{"formula": "monoclinic Ga2O3", "case": "Hf–Be complex (Hf_Ga–Be_Ga), charge +1, spin 1/2, on the Ga site with 4 O at a mean 1.84 Å and the Ga site with 6 O at a mean 2.00 Å, about C1 symmetry, nucleus: O with 1 Be at 1.60 Å and 2 Ga at 1.83 to 1.94 Å, 2.66 Å from the atom with the most spin", "xc": "r2SCAN on HSE06 geometries", "¹⁷O NQCC [MHz]": 5.04, "atomic spin population (Voronoi partitioning) [electrons]": 0.045}
{"formula": "cubic Y2O3", "sg": "Ia-3", "case": "Al on Y's site next to Ge on Y's site, charge 0, spin 1/2, on the Y site with 6 O at a mean 2.28 Å and the Y site with 6 O at a mean 2.28 Å, about C1 symmetry, nucleus: O with 3 Y at 2.17 to 2.25 Å, 2.58 Å from the atom with the most spin", "xc": "r2SCAN on HSE06 geometries", "remark": "this charge is never the stable one", "¹⁷O NQCC [MHz]": -2.01, "atomic spin population (Voronoi partitioning) [electrons]": 0.076}
{"formula": "alpha-Al2O3", "sg": "R-3c", "case": "Y on Al's site next to Zn on Al's site, charge 0, spin 1/2, about C1 symmetry, nucleus: O with 2 Al at 1.83 to 1.90 Å, 1 Zn at 2.05 Å and 1 Y at 2.10 Å, 2.3 Å from the atom with the most spin", "xc": "r2SCAN on HSE06 geometries", "¹⁷O NQCC [MHz]": 3.57, "atomic spin population (Voronoi partitioning) [electrons]": 0.185}
{"formula": "baddeleyite (O2Zr)", "case": "Hf–Ge complex (Hf_Zr–Ge_Zr), charge +1, spin 1/2, about C1 symmetry, nucleus: O with 3 Zr at 2.06 to 2.15 Å, 2.62 Å from the atom with the most spin", "xc": "r2SCAN on HSE06 geometries", "¹⁷O NQCC [MHz]": -0.96, "atomic spin population (Voronoi partitioning) [electrons]": 0.088}
{"formula": "monoclinic HfO2", "case": "Ti–C complex (Ti_Hf–C_O), charge -1, spin 1/2, on the O site with 4 Hf at a mean 2.20 Å, about C1 symmetry, nucleus: O with 1 Ti at 2.02 Å and 2 Hf at 2.04 to 2.10 Å, 2.73 Å from the atom with the most spin", "xc": "r2SCAN on HSE06 geometries", "remark": "this charge is never the stable one", "¹⁷O NQCC [MHz]": -1.24, "atomic spin population (Voronoi partitioning) [electrons]": 0.015}
{"formula": "hafnium zirconium oxide HfZrO4", "sg": "Pc", "case": "Sc–Sc complex (Sc_Hf–Sc_Hf), polar orthorhombic phase, Hf and Zr in alternate (001) planes, charge -1, spin 1/2, about C1 symmetry, nucleus: O with 2 Sc at 2.15 to 2.25 Å and 1 Zr at 2.25 Å, with the most spin", "xc": "r2SCAN on HSE06 geometries", "remark": "this charge is never the stable one", "¹⁷O NQCC [MHz]": -12.8, "atomic spin population (Voronoi partitioning) [electrons]": 0.753}
{"formula": "cassiterite (O2Sn)", "case": "substitutional Os impurity at the Sn site (Os_Sn), charge +1, spin 3/2, about D2h symmetry, nucleus: O with 3 Sn at 2.05 to 2.07 Å, 4.24 Å from the atom with the most spin, mean of 8 alike", "xc": "r2SCAN on HSE06 geometries", "¹⁷O NQCC [MHz]": 6.40, "atomic spin population (Voronoi partitioning) [electrons]": 0.004}
{"formula": "zircon-type HfO4Si", "case": "Ti–P complex (Ti_Hf–P_Si), charge -2, spin 1/2, about C1 symmetry, nucleus: O with 1 Si at 1.62 Å, 1 Ti at 2.05 Å and 1 Hf at 2.21 Å, 2.05 Å from the atom with the most spin", "xc": "HSE06 hybrid DFT", "remark": "the sign means little, as η is near 1", "¹⁷O NQCC [MHz]": 2.57, "η_EFG": 0.99}
{"formula": "MgO", "sg": "Fm-3m", "case": "N on O's site next to a vacancy of Mg, charge 0, spin 1/2, about Cs symmetry, nucleus: O with 1 N at 1.42 Å and 3 Mg at 1.99 to 2.29 Å, 1.42 Å from the atom with the most spin", "xc": "r2SCAN on HSE06 geometries", "remark": "this charge is never the stable one", "¹⁷O NQCC [MHz]": -13.0, "atomic spin population (Voronoi partitioning) [electrons]": 0.197}
{"formula": "ZrSiO4", "sg": "I41/amd", "case": "N on O's site, charge +2, spin 1/2, about C1 symmetry, nucleus: O with 1 Si at 1.60 Å and 2 Zr at 2.16 to 2.32 Å, 2.8 Å from the atom with the most spin", "xc": "r2SCAN on HSE06 geometries", "remark": "a lower, rearranged state exists", "¹⁷O NQCC [MHz]": -2.51, "atomic spin population (Voronoi partitioning) [electrons]": 0.030}
{"formula": "hexagonal La2O3", "sg": "P-3m1", "case": "N on O's site next to interstitial H, charge -1, spin 1/2, on the O site with 6 La at a mean 2.73 Å, about C3v symmetry, nucleus: O with 4 La at 2.33 to 2.42 Å, 3.82 Å from the atom with the most spin, mean of 3 alike", "xc": "r2SCAN on HSE06 geometries", "remark": "this charge is never the stable one", "¹⁷O NQCC [MHz]": 0.72, "atomic spin population (Voronoi partitioning) [electrons]": 0.040}
{"formula": "rutile O2Ti", "case": "substitutional Pd impurity at the Ti site (Pd_Ti), charge +2, spin 1, about Cs symmetry, nucleus: O with 3 Ti at 1.91 to 2.04 Å, 2.76 Å from the atom with the most spin, mean of 4 alike", "xc": "r2SCAN on HSE06 geometries", "remark": "a lower, rearranged state exists", "¹⁷O NQCC [MHz]": 1.10, "atomic spin population (Voronoi partitioning) [electrons]": 0.029}
{"formula": "rutile GeO2", "sg": "P42/mnm", "case": "Al on Ge's site next to N on O's site, charge +1, spin 1/2, about C1 symmetry, nucleus: O with 3 Ge at 1.85 to 1.92 Å, 2.5 Å from the atom with the most spin", "xc": "r2SCAN on HSE06 geometries", "remark": "this charge is never the stable one", "¹⁷O NQCC [MHz]": 7.58, "atomic spin population (Voronoi partitioning) [electrons]": 0.018}
{"formula": "indium gallium zinc oxide InGaZnO4", "sg": "P2/m", "case": "vacancy–W complex (V_Ga–W_In), Ga and Zn ordered in rows, charge -1, spin 1/2, on the In site with 6 O at a mean 2.19 Å, about C1 symmetry, nucleus: O with 1 W at 2.00 Å, 1 Ga at 2.09 Å and 2 In at 2.27 to 2.31 Å, 2.0 Å from the atom with the most spin", "xc": "DD-PBE0 on HSE06 geometries", "remark": "sensitive to the k-mesh; the sign means little, as η is near 1", "¹⁷O NQCC [MHz]": 1.39}
{"formula": "sinoite (N2OSi2)", "case": "Al–Al complex (Al_Si–Al_Si), charge 0, spin 1, about C1 symmetry, nucleus: O with 2 Si at 1.61 to 1.64 Å, 4.54 Å from the atom with the most spin", "xc": "r2SCAN on HSE06 geometries", "¹⁷O NQCC [MHz]": -4.80, "atomic spin population (Voronoi partitioning) [electrons]": 0.025}
{"formula": "antiferrodistortive O3SrTi", "case": "substitutional Rh impurity at the Ti site (Rh_Ti), charge 0, spin 1/2, about C1 symmetry, nucleus: O with 1 Rh at 1.93 Å, 1 Ti at 2.02 Å and 3 Sr at 2.65 to 2.75 Å, 1.93 Å from the atom with the most spin", "xc": "r2SCAN on HSE06 geometries", "remark": "some of the distortion may be the host's own", "¹⁷O NQCC [MHz]": -5.22, "atomic spin population (Voronoi partitioning) [electrons]": 0.113}
{"formula": "wurtzite OZn", "case": "Li–Cu complex (Li_i–Cu_Zn), charge +1, spin 1/2, about C1 symmetry, nucleus: O with 1 Cu at 1.96 Å and 3 Zn at 2.00 to 2.02 Å, 1.96 Å from the atom with the most spin", "xc": "r2SCAN on HSE06 geometries", "¹⁷O NQCC [MHz]": -2.29, "atomic spin population (Voronoi partitioning) [electrons]": 0.100}
{"formula": "bixbyite In2O3", "case": "Zn–Al complex (Zn_In–Al_In), charge 0, spin 1/2, on the In site with 6 O at a mean 2.18 Å and the In site with 6 O at a mean 2.19 Å, about C1 symmetry, nucleus: O with 1 Al at 1.91 Å and 2 In at 2.21 to 2.23 Å, 2.61 Å from the atom with the most spin", "xc": "r2SCAN on HSE06 geometries", "remark": "a lower, rearranged state exists", "¹⁷O NQCC [MHz]": -2.88, "atomic spin population (Voronoi partitioning) [electrons]": 0.134}